crystal & system & functional & remark & result \\
\hline
a-In-Zn-O (cation ratio In:Zn = 2:1) & In atom (bonded to 5 O; to 6 O without the defect; 2.93 Å from the defect) at an O vacancy (charge 0; the missing O was bonded to 3 In and 1 Zn; nearest metals In at 1.6 Å, Zn at 1.8 Å, In at 2.0 Å, In at 2.9 Å and In at 3.7 Å) & HSE06 on r2SCAN geometries & such values missed their lab check, which had only other elements; a learned potential made the glass; includes a lasting rearrangement of the glass & quadrupole coupling C_Q of ¹¹⁵In 327 MHz \\
a-In-Ga-O (cation ratio In:Ga = 1:2) & In atom (bonded to 6 O at 2.10 to 2.22 Å), pristine structure from quench run 6 & HSE06 on r2SCAN geometries & such values missed their lab check, which had only other elements; a learned potential made the glass & quadrupole coupling C_Q of ¹¹⁵In 132 MHz \\
a-In-Ga-O (cation ratio In:Ga = 2:1) & In atom (bonded to 4 O at 1.98 to 2.05 Å), pristine structure from quench run 6 & r2SCAN & such values missed their lab check, which had only other elements; a learned potential made the glass; the sign means little, as η is near 1 & quadrupole coupling C_Q of ¹¹⁵In 204 MHz; field-gradient asymmetry η 0.96 \\
a-In-Zn-O (cation ratio In:Zn = 5:1) & In atom (with a share of the trapped electrons; neighbours O at 2.11, 2.16, 2.34 and 2.53 Å; nearest metal In at 3.01 Å; 1.76 Å from the defect) at an O vacancy (charge 0; the missing O was bonded to 3 In; nearest metals In at 1.8 Å, In at 1.9 Å, In at 2.4 Å, Zn at 3.0 Å and In at 3.8 Å) & r2SCAN & such values missed their lab check, which had only other elements; a learned potential made the glass; the sign means little, as η is near 1 & quadrupole coupling C_Q of ¹¹⁵In -295 MHz; field-gradient asymmetry η 0.91 \\
amorphous 4:1:1 indium-gallium-zinc oxide & In atom (bonded to 6 O; to 7 O without the defect; 2.60 Å from the defect) at an O vacancy holding two H (charge +2; as one H on metal and a hydroxyl; the missing O was bonded to 3 In and 1 Zn; nearest metals In at 2.1 Å, In at 2.3 Å, Zn at 2.3 Å, In at 2.6 Å and Ga at 3.3 Å) & LAK on r2SCAN geometries & such values missed their lab check, which had only other elements; a learned potential made the glass & quadrupole coupling C_Q of ¹¹⁵In -228 MHz \\
amorphous 2:1:3 indium-gallium-zinc oxide & In atom (bonded to 5 O; to 6 O without the defect; 2.57 Å from the defect) at an O vacancy holding two H (charge 0; as two H on metals; the missing O was bonded to 3 In and 1 Zn; nearest metals In at 2.0 Å, In at 2.1 Å, Zn at 2.5 Å, In at 2.6 Å and Zn at 3.2 Å) & HSE06 on r2SCAN geometries & such values missed their lab check, which had only other elements; a learned potential made the glass & quadrupole coupling C_Q of ¹¹⁵In -272 MHz \\
amorphous 2:1:2 indium-gallium-zinc oxide & In atom (bonded to 6 O at 2.10 to 2.58 Å), pristine structure from quench run 6 & HSE06 on r2SCAN geometries & such values missed their lab check, which had only other elements; a learned potential made the glass & quadrupole coupling C_Q of ¹¹⁵In 165 MHz \\
amorphous In-Ga oxide (In:Ga = 1:1) & In atom (bonded to 5 O at 2.06 to 2.24 Å), defect-free, quenched sample 5 & HSE06 on r2SCAN geometries & such values missed their lab check, which had only other elements; a learned potential made the glass & quadrupole coupling C_Q of ¹¹⁵In 237 MHz \\
a-In-Zn-O (cation ratio In:Zn = 1:1) & In atom (bonded to 6 O; 3.96 Å from the defect) at interstitial H (charge -1; as H on metal; nearest metals Zn at 1.6 Å, Zn at 1.7 Å, In at 3.3 Å, Zn at 3.5 Å and In at 3.6 Å) & LAK on r2SCAN geometries & such values missed their lab check, which had only other elements; a learned potential made the glass; usually not the lowest form at this charge & quadrupole coupling C_Q of ¹¹⁵In -288 MHz \\
amorphous 2:3:1 indium-gallium-zinc oxide & In atom (bonded to 5 O; 3.85 Å from the defect) at an O vacancy (charge +2; the missing O was bonded to 1 In, 2 Ga and 1 Zn; nearest metals In at 2.0 Å, Ga at 2.0 Å, Zn at 2.2 Å, Ga at 2.4 Å and Ga at 3.4 Å) & r2SCAN & such values missed their lab check, which had only other elements; a learned potential made the glass; includes a lasting rearrangement of the glass & quadrupole coupling C_Q of ¹¹⁵In 220 MHz; field-gradient asymmetry η 0.53 \\
amorphous 10:1:1 indium-gallium-zinc oxide & In atom (bonded to 5 O; to 6 O without the defect; 2.80 Å from the defect) at interstitial H (charge +1; as a hydroxyl; nearest metals Zn at 2.5 Å, In at 2.8 Å, In at 2.9 Å, In at 2.9 Å and In at 3.0 Å) & LAK on r2SCAN geometries & such values missed their lab check, which had only other elements; a learned potential made the glass & quadrupole coupling C_Q of ¹¹⁵In 257 MHz \\
amorphous In-Ga-Zn oxide (In:Ga:Zn = 3:1:1) & In atom (neighbours O at 2.15, 2.18, 2.21, 2.23, 2.24 and 2.29 Å; nearest metal Zn at 3.14 Å; 2.35 Å from the defect) at interstitial H (charge +1; as a hydroxyl; nearest metals In at 2.4 Å, Zn at 2.5 Å, Zn at 2.6 Å, In at 2.6 Å and In at 2.6 Å) & LAK on r2SCAN geometries & such values missed their lab check, which had only other elements; a learned potential made the glass & quadrupole coupling C_Q of ¹¹⁵In 178 MHz; field-gradient asymmetry η 0.14 \\
a-In-Zn-O (cation ratio In:Zn = 1:2) & In atom (bonded to 5 O at 2.11 to 2.19 Å), pristine structure from quench run 7 & r2SCAN & such values missed their lab check, which had only other elements; a learned potential made the glass & quadrupole coupling C_Q of ¹¹⁵In 167 MHz; field-gradient asymmetry η 0.67 \\
amorphous In2O3 & In atom (bonded to 6 O; 2.65 Å from the defect) at an O vacancy (charge +2; the missing O was bonded to 4 In; nearest metals In at 2.2 Å, In at 2.6 Å, In at 2.7 Å, In at 2.8 Å and In at 3.6 Å) & LAK on r2SCAN geometries & such values missed their lab check, which had only other elements; a learned potential made the glass; includes a lasting rearrangement of the glass & quadrupole coupling C_Q of ¹¹⁵In 176 MHz \\
a-In-Ga-O (cation ratio In:Ga = 3:1) & In atom (neighbours O at 2.10, 2.10, 2.21, 2.27 and 2.50 Å; H at 1.84 Å; nearest metal Ga at 3.10 Å; 1.84 Å from the defect) at interstitial H (charge -1; as H on metal; nearest metals In at 1.8 Å, In at 2.3 Å, Ga at 2.4 Å, Ga at 2.6 Å and Ga at 2.9 Å) & r2SCAN & such values missed their lab check, which had only other elements; a learned potential made the glass; it may ionize in a larger cell; usually not the lowest form at this charge; the sign means little, as η is near 1 & quadrupole coupling C_Q of ¹¹⁵In -273 MHz; field-gradient asymmetry η 0.90 \\
a-In-Ga-O (cation ratio In:Ga = 1:5) & In atom (bonded to 5 O; to 6 O without the defect; 3.74 Å from the defect) at interstitial H (charge -1; as H on metal; nearest metals Ga at 1.6 Å, Ga at 2.3 Å, Ga at 2.4 Å, Ga at 2.8 Å and Ga at 3.0 Å) & r2SCAN & such values missed their lab check, which had only other elements; a learned potential made the glass; usually not the lowest form at this charge & quadrupole coupling C_Q of ¹¹⁵In 345 MHz; field-gradient asymmetry η 0.72 \\
melt-quenched amorphous InGaZnO$_4$ (quench rate 3 K/ps) & In atom (bonded to 5 O and 1 H; to 6 O without the defect; 2.17 Å from the defect) at an O vacancy holding one H (charge +1; as H on metal; the missing O was bonded to 1 In, 1 Ga and 1 Zn; nearest metals Ga at 1.9 Å, Zn at 1.9 Å, In at 2.2 Å, Ga at 3.5 Å and Ga at 3.5 Å) & LAK on r2SCAN geometries & such values missed their lab check, which had only other elements; a learned potential made the glass & quadrupole coupling C_Q of ¹¹⁵In 169 MHz \\
amorphous 3:2:1 indium-gallium-zinc oxide & In atom (bonded to 5 O; 3.42 Å from the defect) at interstitial H (charge -1; as a hydroxyl; nearest metals Ga at 2.6 Å, In at 2.7 Å, In at 2.8 Å, In at 3.0 Å and In at 3.4 Å) & LAK on r2SCAN geometries & such values missed their lab check, which had only other elements; a learned potential made the glass; it may ionize in a larger cell; metals trap two of the electrons, and in HSE06 such forms are almost never as stable as charge +1 & quadrupole coupling C_Q of ¹¹⁵In 284 MHz \\
a-In-Zn-O (cation ratio In:Zn = 1:5) & In atom (bonded to 5 O; 2.51 Å from the defect) at interstitial H (charge +1; as a hydroxyl; nearest metals Zn at 2.3 Å, Zn at 2.4 Å, In at 2.5 Å, In at 2.7 Å and Zn at 2.9 Å) & r2SCAN & such values missed their lab check, which had only other elements; a learned potential made the glass & quadrupole coupling C_Q of ¹¹⁵In -177 MHz; field-gradient asymmetry η 0.42 \\
amorphous In-Ga-Zn oxide (In:Ga:Zn = 5:1:3) & In atom (bonded to 6 O; 3.48 Å from the defect) at an O vacancy (charge +2; the missing O was bonded to 2 In and 2 Zn; nearest metals Zn at 2.4 Å, In at 2.6 Å, Zn at 2.6 Å, In at 2.7 Å and In at 3.3 Å) & HSE06 on r2SCAN geometries & such values missed their lab check, which had only other elements; a learned potential made the glass; includes a lasting rearrangement of the glass & quadrupole coupling C_Q of ¹¹⁵In -193 MHz \\
amorphous 3:1:2 indium-gallium-zinc oxide & In atom (bonded to 6 O; 3.36 Å from the defect) at an O vacancy holding two H (charge 0; as two H on metals; the missing O was bonded to 1 In and 2 Zn; nearest metals Zn at 2.0 Å, In at 2.0 Å, Zn at 2.3 Å, In at 3.2 Å and Ga at 3.5 Å) & LAK on r2SCAN geometries & such values missed their lab check, which had only other elements; a learned potential made the glass & quadrupole coupling C_Q of ¹¹⁵In -109 MHz \\
amorphous In-Ga-Zn oxide (In:Ga:Zn = 1:3:6) & In atom (bonded to 5 O at 2.08 to 2.36 Å), defect-free, quenched sample 6 & r2SCAN & such values missed their lab check, which had only other elements; a learned potential made the glass & quadrupole coupling C_Q of ¹¹⁵In 285 MHz; field-gradient asymmetry η 0.33 \\
amorphous 1:4:1 indium-gallium-zinc oxide & In atom (bonded to 6 O; 2.99 Å from the defect) at interstitial H (charge -1; as H on metal; nearest metals In at 1.9 Å, In at 2.1 Å, Ga at 2.8 Å, In at 3.0 Å and Ga at 3.0 Å) & r2SCAN & such values missed their lab check, which had only other elements; a learned potential made the glass; usually not the lowest form at this charge & quadrupole coupling C_Q of ¹¹⁵In -179 MHz; field-gradient asymmetry η 0.73 \\
amorphous 2:1:1 indium-gallium-zinc oxide & In atom (bonded to 5 O; to 6 O without the defect; 3.56 Å from the defect) at an O vacancy holding two H (charge 0; as two H on metals; the missing O was bonded to 3 In; nearest metals In at 1.9 Å, In at 2.1 Å, In at 2.3 Å, In at 3.1 Å and Ga at 3.4 Å) & LAK on r2SCAN geometries & such values missed their lab check, which had only other elements; a learned potential made the glass; the sign means little, as η is near 1 & quadrupole coupling C_Q of ¹¹⁵In 143 MHz \\